At the PBEsol level, Zr2Ta2C3 in C2/m shows a formation energy of -0.83 eV per atom.
At the PBEsol level, vanadium molybdenum zirconium nitride (V2MoZrN4) in P-6m2, No. 187 shows a formation energy of -1.07 eV per atom.
According to vdW-DF-C09, Sr2CuMnO3Se in P4/nmm (remark: doubtful: it includes the strain energy of another functional's geometry) has a formation energy of -2.16 eV per atom.
According to PET-MAD-S 1.6 (machine-learned potential), wurtzite InSb in P63mc has a formation energy of -0.23 eV per atom. As measured, InSb (zincblende, F-43m) has a formation enthalpy of -0.152 eV/atom (298 K).